DFT results

SiH4 adsorbed on dried amorphous SiO2, with strained, exposed Si and 1.4 free OH per nm², coverage 0.69 per nm², intact by r2SCAN+rVV10 (remark: this method missed its lab check; one small patch, and a learned potential made the glass; the surface is metastable, as it has a lower form; at best metastable, as a reacted form is lower in r2SCAN+rVV10) → E_ads (negative for stable adsorption) -0.28 eV
SiCl4/Ge(100)-(2×1) with OH and H on opposite ends of each dimer and every OH on the same side of the row, non-dissociative adsorption, θ = 0.78 nm⁻² by RPBE-D3//r2SCAN+rVV10 (remark: not checked against measurements; at best metastable, as a reacted form is lower in r2SCAN+rVV10) → E_ads (negative for stable adsorption) -0.21 eV
O3 adsorbed on OH-terminated amorphous HfO2 (6.7 OH nm⁻²), non-dissociative adsorption, θ = 0.84 nm⁻² by rev-vdW-DF2//r2SCAN+rVV10 (remark: not checked against measurements; the gap nearly closes, so it's sensitive to the cell and method; one small patch, and a learned potential made the glass) → E_ads (negative for stable adsorption) -0.73 eV
GaMe3 adsorbed on Si(111), with one Cl on each top Si atom, coverage 0.87 per nm², intact by rev-vdW-DF2//r2SCAN+rVV10 (remark: not checked against measurements) → E_ads (negative for stable adsorption) -0.34 eV
CH4 on the (110) surface of molybdenum precovered with 7.1 CH3 species per nm², surface cell area 1.12 nm² by rev-vdW-DF2 (remark: this method missed its lab check on clean surfaces) → adsorption energy (negative values indicate binding) -0.10 eV, coverage-induced change in adsorption energy from the clean surface (positive if weaker) 0.02 eV
Hf(NEtMe)4 adsorbed on β-Si3N4(0001) with 6.0 F and 6.0 NH per nm², non-dissociative adsorption, θ = 0.67 nm⁻² by r2SCAN+rVV10 (remark: not checked against measurements) → E_ads (negative for stable adsorption) -0.77 eV
HNMe2 adsorbed on fluorinated α-Al2O3(0001), with 15.3 bridging F per nm², non-dissociative adsorption, θ = 0.73 nm⁻² by r2SCAN+rVV10 (remark: not checked against measurements) → E_ads (negative for stable adsorption) -0.27 eV
H2S adsorbate on a clean TiO2(001) substrate (anatase phase), non-dissociative adsorption, θ = 0.78 nm⁻² by RPBE-D3//r2SCAN+rVV10 (remark: not checked against measurements; the real surface's reconstruction is left out; at best metastable, as a reacted form is lower in r2SCAN+rVV10; a bond of the surface opens) → E_ads (negative for stable adsorption) -0.77 eV